Simulation summary

CeCmO4 [I4_1/amd], temperature: 300 by Boltzmann equation in r²SCAN (remark: without scattering by spins) => mean lattice thermal conductivity in r2SCAN at 300 K 10.2 W/(m K), lattice thermal conductivity in its worst direction at 300 K by the Boltzmann equation in r2SCAN 10.03 W/(m K), ratio of the best direction's lattice thermal conductivity to the worst's at 300 K by the Boltzmann equation in r2SCAN 1.05
Cs2ZrBi2 [Ibam], temperature: 300 by Boltzmann equation in r²SCAN => mean lattice thermal conductivity in r2SCAN at 300 K 0.53 W/(m K), lattice thermal conductivity in its worst direction at 300 K by the Boltzmann equation in r2SCAN 0.23 W/(m K), ratio of the best direction's lattice thermal conductivity to the worst's at 300 K by the Boltzmann equation in r2SCAN 4.53, mean width of the phonons, as a share of their frequency, at 300 K by the Boltzmann equation in r2SCAN 3.96 %, share of the lattice thermal conductivity that is tunnelling between modes at 300 K by the Boltzmann equation in r2SCAN 10.33 %
ThNiSn [F-43m], temperature: 300 by Boltzmann equation in r²SCAN => mean lattice thermal conductivity in r2SCAN at 300 K 6.58 W/(m K), lattice thermal conductivity in its worst direction at 300 K by the Boltzmann equation in r2SCAN 6.58 W/(m K), ratio of the best direction's lattice thermal conductivity to the worst's at 300 K by the Boltzmann equation in r2SCAN 1.00, mean width of the phonons, as a share of their frequency, at 300 K by the Boltzmann equation in r2SCAN 1.20 %, share of the lattice thermal conductivity that is tunnelling between modes at 300 K by the Boltzmann equation in r2SCAN 1.76 %
ZnGa2SnN4 [I-4], temperature: 300 by Boltzmann equation in r²SCAN => mean lattice thermal conductivity in r2SCAN at 300 K 63.2 W/(m K), lattice thermal conductivity in its worst direction at 300 K by the Boltzmann equation in r2SCAN 62.88 W/(m K), ratio of the best direction's lattice thermal conductivity to the worst's at 300 K by the Boltzmann equation in r2SCAN 1.02, mean width of the phonons, as a share of their frequency, at 300 K by the Boltzmann equation in r2SCAN 0.32 %, share of the lattice thermal conductivity that is tunnelling between modes at 300 K by the Boltzmann equation in r2SCAN 0.13 %
ZnInAl3As4Se [Cm], temperature: 300 by Boltzmann equation in r²SCAN => mean lattice thermal conductivity in r2SCAN at 300 K 13.0 W/(m K), lattice thermal conductivity in its worst direction at 300 K by the Boltzmann equation in r2SCAN 11.02 W/(m K), ratio of the best direction's lattice thermal conductivity to the worst's at 300 K by the Boltzmann equation in r2SCAN 1.42, mean width of the phonons, as a share of their frequency, at 300 K by the Boltzmann equation in r2SCAN 0.72 %, share of the lattice thermal conductivity that is tunnelling between modes at 300 K by the Boltzmann equation in r2SCAN 0.56 %
Zn2AsN3 [Cmc2_1], temperature: 300 by Boltzmann equation in r²SCAN => mean lattice thermal conductivity in r2SCAN at 300 K 37.8 W/(m K), lattice thermal conductivity in its worst direction at 300 K by the Boltzmann equation in r2SCAN 35.86 W/(m K), ratio of the best direction's lattice thermal conductivity to the worst's at 300 K by the Boltzmann equation in r2SCAN 1.12, mean width of the phonons, as a share of their frequency, at 300 K by the Boltzmann equation in r2SCAN 1.01 %, share of the lattice thermal conductivity that is tunnelling between modes at 300 K by the Boltzmann equation in r2SCAN 0.57 %
Tl6TeO12 [R-3], temperature: 300 by Boltzmann equation in r²SCAN (remark: without scattering by electrons) => mean lattice thermal conductivity in r2SCAN at 300 K 2.88 W/(m K), lattice thermal conductivity in its worst direction at 300 K by the Boltzmann equation in r2SCAN 2.80 W/(m K), ratio of the best direction's lattice thermal conductivity to the worst's at 300 K by the Boltzmann equation in r2SCAN 1.04
SiB4O8 [C2], temperature: 300 by Boltzmann equation in r²SCAN => mean lattice thermal conductivity in r2SCAN at 300 K 54.3 W/(m K), lattice thermal conductivity in its worst direction at 300 K by the Boltzmann equation in r2SCAN 48.46 W/(m K), ratio of the best direction's lattice thermal conductivity to the worst's at 300 K by the Boltzmann equation in r2SCAN 1.26, mean width of the phonons, as a share of their frequency, at 300 K by the Boltzmann equation in r2SCAN 0.47 %, share of the lattice thermal conductivity that is tunnelling between modes at 300 K by the Boltzmann equation in r2SCAN 0.43 %
LaGeSbO6 [P312], temperature: 300 by Boltzmann equation in r²SCAN => mean lattice thermal conductivity in r2SCAN at 300 K 8.8 W/(m K), lattice thermal conductivity in its worst direction at 300 K by the Boltzmann equation in r2SCAN 7.15 W/(m K), ratio of the best direction's lattice thermal conductivity to the worst's at 300 K by the Boltzmann equation in r2SCAN 1.35, mean width of the phonons, as a share of their frequency, at 300 K by the Boltzmann equation in r2SCAN 1.17 %, share of the lattice thermal conductivity that is tunnelling between modes at 300 K by the Boltzmann equation in r2SCAN 2.71 %
Be2PdS3 [P4_2/mmc], temperature: 300 by Boltzmann equation in r²SCAN => mean lattice thermal conductivity in r2SCAN at 300 K 48.2 W/(m K), lattice thermal conductivity in its worst direction at 300 K by the Boltzmann equation in r2SCAN 17.19 W/(m K), ratio of the best direction's lattice thermal conductivity to the worst's at 300 K by the Boltzmann equation in r2SCAN 3.70, mean width of the phonons, as a share of their frequency, at 300 K by the Boltzmann equation in r2SCAN 0.35 %, share of the lattice thermal conductivity that is tunnelling between modes at 300 K by the Boltzmann equation in r2SCAN 0.37 %
TmYO2(O2) [Cm], temperature: 300 by Boltzmann equation in r²SCAN => mean lattice thermal conductivity in r2SCAN at 300 K 15.5 W/(m K), lattice thermal conductivity in its worst direction at 300 K by the Boltzmann equation in r2SCAN 12.78 W/(m K), ratio of the best direction's lattice thermal conductivity to the worst's at 300 K by the Boltzmann equation in r2SCAN 1.36, mean width of the phonons, as a share of their frequency, at 300 K by the Boltzmann equation in r2SCAN 1.26 %, share of the lattice thermal conductivity that is tunnelling between modes at 300 K by the Boltzmann equation in r2SCAN 1.02 %
ZnBe15O16 [P3m1], temperature: 300 by Boltzmann equation in r²SCAN => mean lattice thermal conductivity in r2SCAN at 300 K 135.2 W/(m K), mean width of the phonons, as a share of their frequency, at 300 K by the Boltzmann equation in r2SCAN 0.26 %, share of the lattice thermal conductivity that is tunnelling between modes at 300 K by the Boltzmann equation in r2SCAN 0.43 %